solid Cr(py)(CO)3, molecular solid crystallizing in P21/c, primitive cell containing 4 formula units by r2SCAN+rVV10//rev-vdW-DF2 (remark: the same calculation in rev-vdW-DF2 missed its lab check on differences between like compounds) -> static sublimation energy (no vibrations) 108.7 kJ/mol, sublimation enthalpy at 298 K 102.3 kJ/mol
amorphous gallium zinc oxide with an atomic Ga:Zn ratio of 1:5, O atom (bonded to 4 Zn; 2.67 Å from the defect) at an O vacancy holding one H (charge -1; as H on metal; the missing O was bonded to 1 Ga and 3 Zn; nearest metals Ga at 1.6 Å, Zn at 1.8 Å, Zn at 2.1 Å, Zn at 2.7 Å and Ga at 3.2 Å) by LAK on r2SCAN geometries (remark: such values missed their lab check; a learned potential made the glass; metals trap two of the electrons, and in HSE06 such forms are almost never as stable as charge +1) -> quadrupole coupling C_Q of ¹⁷O -2.87 MHz
gaseous Al(CF3)2, name: bis(trifluoromethyl)aluminium by binary-encounter-Bethe (BEB) theory on G0W0 levels//ωB97X-D3(BJ) (remark: not checked against measurements) -> total electron-impact ionization cross section at 10 eV 0.0409 Å², total electron-impact ionization cross section at 12 eV 0.230 Å², total electron-impact ionization cross section at 15 eV 0.688 Å², total electron-impact ionization cross section at 20 eV 2.36 Å², total electron-impact ionization cross section at 30 eV 6.24 Å², total electron-impact ionization cross section at 50 eV 10.4 Å²
bare Ge(100) in the p(2×2) buckled-dimer reconstruction, C atom (bonded to 2 H and C, and to Ge of the surface; one of 2 alike) of intact adsorbed C2H4, surface concentration Γ = 0.78 nm⁻² by r2SCAN ΔSCF on r2SCAN+rVV10 geometries (remark: not checked against measurements) -> core-level C 1s binding-energy shift (relative to C bonded to 2 H and C in gaseous C2H4) -2.29 eV, initial-state part of the C 1s shift (relative to C bonded to 2 H and C in gaseous C2H4) 0.65 eV, final-state (screening) part of the C 1s shift (relative to C bonded to 2 H and C in gaseous C2H4) -2.94 eV
the reaction Ir(C2H4)2(acac)* → Ir(C2H4)2* + acac* on Ir(211) precovered with 6.6 CH3 per nm², 1.82 nm² cell, acac: acetylacetonate by RPBE//rev-vdW-DF2 (remark: the barrier may be far too high, as the path may not begin at the reactant's lowest pose; DFT didn't follow the whole path; it binds differently on the clean surface) -> energy of the transition state less that on the clean surface, both relative to the gas 4.72 eV
α-Al2O3 in R-3c, N on O's site, net spin 1 μB at charge +2 and 0 μB at charge +1 by HISS (remark: the spin is unsure; such values missed their lab check) -> emission width at 0 K (electron capture at charge +2) 0.89 eV
bare Ag(111), ordered monolayer of the amine C12H27N (R-NH2 → RNH2*, R = dodecyl) by BEEF-vdW on rev-vdW-DF2 geometries (remark: not checked against measurements; a small difference, which magnifies errors) -> reaction energy per added molecule (on going from 3.97 to 4.63 per nm², negative if favourable) -1.1 eV
hydroxylated m-HfO<sub>2</sub>(-111) with terminal and bridging OH coverages of 2.3 and 2.3 nm⁻², N atom (in C4H12N2Sn; bonded to 2 C and Sn, and to Hf of the surface) of the adsorbed product of the step O-H* + O-Sn(NMe2)3* → (O)2Sn(NMe2)2* + HNMe2 (earlier: Sn(NMe2)4 binds at O-H and loses NMe2 as HNMe2), surface concentration Γ = 0.76 nm⁻² by r2SCAN on r2SCAN+rVV10 geometries (remark: the product may have lower forms) -> Bader charge of N (ground state) -1.23 e, Bader charge of N (with the core hole, counting its charge) -1.19 e, adsorbate's gain of Bader electrons with the core hole (which overstates the charge transfer) 0.27
a-InGaZnO<sub>4</sub> obtained at a quenching rate of 3 K ps⁻¹, Zn atom (bonded to 4 O; 3.87 Å from the defect) at interstitial H (charge -1; as a hydroxyl; nearest metals Ga at 2.4 Å, Zn at 2.4 Å, In at 2.5 Å, In at 2.8 Å and Ga at 3.3 Å) by DFT-r2SCAN (remark: such values missed their lab check; a learned potential made the glass; it may ionize in a larger cell; metals trap two of the electrons, and in HSE06 such forms are almost never as stable as charge +1; includes a lasting rearrangement of the glass; the sign means little, as η is near 1) -> quadrupole coupling C_Q of ⁶⁷Zn 23.9 MHz, field-gradient asymmetry η 0.90
hydroxylated (001) face of monoclinic-phase ZrO<sub>2</sub> bearing 7.5 bridging OH groups per square nanometer, C atom (in C8H26HfN4; bonded to 3 H and N; one of 8 alike) of reacted Hf(NMe2)4 (turned into C8H26HfN4 (with H2 from the slab, on O)), surface concentration Γ = 0.93 nm⁻² by r2SCAN on r2SCAN+rVV10 geometries (remark: other products may be lower) -> Bader charge of C (ground state) 0.44 e, Bader charge of C (with the core hole, counting its charge) -0.72 e, adsorbate's gain of Bader electrons with the core hole (which overstates the charge transfer) 0.15, range of the initial-state C 1s shifts over the like atoms (highest less lowest) 0.46 eV
α-cristobalite SiO2(101) with 4.9 single silanols per nm², band of the bend of CH bonded to two C and Zr (the 2nd highest in wavenumber of 6 such; one mode per cell) at the reacting site after the step O-SiMe3* + ZrCp(NMe2)3 → O-Zr(C5H5)(NMe2)2* + SiMe3(NMe2) (earlier: SiMe3(NMe2) binds at O-H and loses NMe2 as HNMe2), 1.6 nm² cell by rev-vdW-DF2 (remark: not checked against measurements; the product may have lower forms) -> infrared intensity (per cell, field normal to the surface) 0.0 km/mol
3C-carborundum, pair made of a phosphorus-on-silicon substitution and a silicon-site vacancy (P<sub>Si</sub>–V<sub>Si</sub>), 3C polytype, charge 0, spin 3/2, about Cs symmetry, nucleus: Si with 4 C at 1.84 to 1.90 Å, 1.84 Å from the atom with the most spin, mean of 2 alike by DFT-HSE06 (remark: the isotropic part lacks core polarization) -> isotropic ²⁹Si hyperfine coupling a 10.0 MHz, axial ²⁹Si hyperfine coupling b (A∥ = a + 2b) 0.18 MHz
amorphous Ga-Zn oxide (Ga:Zn = 5:1), O atom (of those within 4 Å) whose 1s level changes most at an O vacancy (charge +2) by r2SCAN with a full core hole (remark: such values missed their lab check; a learned potential made the glass; some sites include a lasting rearrangement of the glass) -> scatter (1σ) of the shift of the centroid of the O K-edge absorption (over 35 sites) 0.31 eV, shift of the centroid of the O K-edge absorption (relative to the same atom without the defect, mean over the 6 sites where it's bonded to 2 Ga and 1 Zn) 0.01 eV, shift of the centroid of the O K-edge absorption (relative to the same atom without the defect, mean over the 20 sites where it's bonded to 3 Ga) -0.17 eV, shift of the centroid of the O K-edge absorption (relative to the same atom without the defect, mean over the 5 sites where it's bonded to 3 Ga and 1 Zn) -0.07 eV
aqueous-phase HF attack cleaving the Sn–N linkage of the SnF<sub>3</sub>-NHSn(OH)<sub>3</sub> cluster representing an oxidized tin nitride surface, 3 additional explicit waters, etchant concentration 1 mol/L, via initial coordination of the entering group to the metal by ωB97M-V/SMD//B3LYP-D4 (remark: this method missed its lab check; rough, as its top isn't a saddle; the metal has fewer neighbors than in many solids, so may react far more easily than its film; the metal may hold too few waters; ωB97M-V's barriers on metals are below measured ones; forms with a further bridge, which can be much lower, were left out) -> Gibbs energy barrier at 25 °C (largest rise from the reactants or any minimum reached first) 96.0 kJ/mol, log10 of the Eyring rate per bond in s⁻¹ (25 °C, 1 mol/L of etchant) -4.0
GaP (gallium monophosphide), ruthenium-on-gallium substitution (Ru<sub>Ga</sub>), N<sub>defect</sub> = 1e20 cm^-3, charge state +1, free-carrier scattering omitted by PBEsol (partly with r2SCAN force constants) + T-matrix and Boltzmann transport (remark: the same calculation in r2SCAN missed its lab check on dopants that give free carriers; the defect's scattering is probably a little low; from a small supercell, whose images affect the defect strongly) -> mean phonon-defect scattering rate from the force-constant change alone (0.5 THz) 0.0023 ns⁻¹, mean phonon-defect scattering rate from the force-constant change alone (1 THz) 0.041 ns⁻¹, mean phonon-defect scattering rate from the force-constant change alone (1.5 THz) 0.41 ns⁻¹, mean phonon-defect scattering rate from the force-constant change alone (2 THz) 3.7 ns⁻¹, mean phonon-defect scattering rate from the force-constant change alone (3 THz) 29 ns⁻¹
amorphous 3:1:2 indium-gallium-zinc oxide, O atom (bonded to 3 In and 1 Zn; 3.00 Å from the defect) at an O vacancy holding two H (charge +2; as one H on metal and a hydroxyl; the missing O was bonded to 4 In; nearest metals In at 2.1 Å, In at 2.3 Å, In at 2.3 Å, In at 2.6 Å and Ga at 3.5 Å) by DFT-r2SCAN (remark: not checked against measurements; a learned potential made the glass; without the cell's charged background, about 0.2 eV higher per unit of positive charge; with the core hole its sign may differ) -> initial-state O 1s binding-energy shift (relative to its element's mean in the defect-free film) 0.39 eV, initial-state O 1s binding-energy shift (relative to the same atom without the defect) 0.30 eV
Si-C bond-breaking step in wet etching of low-k SiCOH (modeled by the Si(OSiH<sub>3</sub>)<sub>2</sub>(OH)-CH<sub>3</sub> cluster) by H<sub>3</sub>PO<sub>4</sub> in water, reactants plus 3 explicit H2O, etchant conc. 1 M, direct non-adduct route by LC-ωPBE-D3(BJ)/SMD//B3LYP-D4 (remark: this method missed its lab check) -> Gibbs energy of the reactant complex relative to the separated reactants (25 °C) 26.1 kJ/mol, Gibbs energy of the transition state relative to the separated reactants (Si-O forms, Si-C breaks and 3 H transfers, 25 °C) 184.9 kJ/mol, Gibbs energy of the product complex relative to the separated reactants (25 °C) -68.1 kJ/mol
amorphous 10:1:1 indium-gallium-zinc oxide, O atom (neighbours Ga at 1.87 Å (which has 4 O), Zn at 2.07 Å (5 O), In at 2.18 Å (5 O), In at 2.18 Å (6 O)), defect-free, melt-quenched sample 5, broadened by 1 eV, energy scale aligned to the experimental peak of ZnO by r2SCAN with a full core hole (remark: such values missed their lab check; a learned potential made the glass) -> onset of the O K-edge absorption (where the cross-section reaches 0.25 Mb) 532.51 eV, centroid of the O K-edge absorption (over 528 to 548 eV) 538.63 eV, peak energy of the O K-edge absorption (1st of 3 peaks) 535.7 eV, peak energy of the O K-edge absorption (2nd of 3 peaks) 545.3 eV, peak energy of the O K-edge absorption (3rd of 3 peaks) 547.1 eV
CH<sub>4</sub>* → CH<sub>3</sub>* + H* on Mo(321) precovered with 7.2 × 10¹⁴ CH<sub>3</sub> cm⁻², 1.11 nm² surface supercell by optB88-vdW//rev-vdW-DF2 (remark: the same calculation in rev-vdW-DF2 missed its lab check on clean surfaces' barriers; the search may have missed a lower arrangement of the layer) -> activation barrier from the adsorbed reactant 1.16 eV, reverse activation barrier from the separately adsorbed products 1.42 eV, energy of the transition state relative to the gas-phase reactant 0.89 eV, energy of the transition state less that on the clean surface, both relative to the gas 0.52 eV
SiO<sub>2</sub> on polar-face GaN, O atom (bonded to 1 Si at 1.59 Å and 1 Ga at 1.79 Å with an angle of 121°; 3.0 Å from the defect's centre; 1.3 Å into the amorphous SiO2 from the interface at the N face (000-1) of GaN) at an N dangling bond (backed by three Ga) with O in place of the N (charge 0; 1.0 Å into the GaN from the interface at the N face (000-1) of GaN) in a stack by HSE06 ΔSCF (remark: atoms' shifts narrowly missed their lab check; one small model of the interface) -> core-level O 1s binding-energy shift (relative to the same atom without the defect) -0.12 eV
zircon-type ZrSiO<sub>4</sub>, fluorine-on-oxygen substitution (F<sub>O</sub>), charge 0, spin 1/2, about Cs symmetry, nucleus: Zr with 7 O at 2.12 to 2.34 Å, with the most spin by DD-PBE0 on HSE06 geometries (remark: hardly checked against measurements for such a metal; this charge is never the stable one; much of the isotropic part may be the PAW potential's error; the isotropic part is numerically unsure by about 3 MHz; the orbital term is left out, and may be large; the isotropic part lacks core polarization) -> isotropic ⁹¹Zr hyperfine coupling a 135 MHz
cubic ordered Ga<sub>0.875</sub>Al<sub>0.125</sub>As in F-43m, tantalum interstitial (Ta<sub>i</sub>), atomically ordered alloy by r2SCAN with HSE06 band edges (remark: a lower state may be missing; spin-orbit coupling matters here, and is left out; less sure for a partly filled d or f shell) -> transition level above valence band (+2/+1) 0.77 eV, transition level below conduction band (+2/+1) 0.72 eV, transition level above valence band (+1/0) 1.20 eV, transition level below conduction band (+1/0) 0.28 eV
one W interstitial in carbon-doped oxide (SiCOH) with one in four bridges being CH<sub>2</sub>, E<sub>F</sub> = E<sub>CBM</sub> − E<sub>g</sub>/2 by HSE06 on r2SCAN geometries (remark: not checked against measurements; the glass is a bond-switching model; no lower charge was tried) -> most stable charge state 0.00 e
bare (0001)-oriented cobalt surface, ordered monolayer of the thiol C11H25NS (R-SH → RS* + ½ H2, R = 11-aminoundecyl), 3.81 × 10¹⁴ molecules/cm², 1 per cell by optB88-vdW on rev-vdW-DF2 geometries (remark: this kind of calculation missed its lab check; such changes were mostly too negative; noisy by about 0.05 eV) -> change in work function on coating -2.02 eV